First-principles data

* Mo diffusion along the (11-22)[1-100] symmetric tilt grain boundary in hcp Ru: DFT (PBEsol) (remark: the same calculation in r2SCAN missed its lab check) segregation energy from its most stable site in bulk Ru (negative if bound) -0.17 eV